Pd3Bi2As (space group Cmc21) | r2SCAN | interband ε2 at 3 eV: 12 | interband ε2 at 5 eV: 7.4
Y2Rh2O7 (space group Fd-3m) | r2SCAN | average partial charge on yttrium by Bader partitioning: 2.26 e | average partial charge on rhodium by Bader partitioning: 1.67 e | average partial charge on oxygen by Bader partitioning: -1.12 e
Al2AuIr2NiTi2 (space group P-4m2) | r2SCAN | 400–700 nm absorption cross section per volume of a sphere in water in the small-particle limit: 11 μm²/μm³ | 700–1350 nm absorption cross section per volume of a sphere in water in the small-particle limit: 2.9 μm²/μm³
NaFr2SbBr6 (space group Fm-3m) | r2SCAN+rVV10 | highest nuclear quadrupole resonance frequency of bromine: 89.1 MHz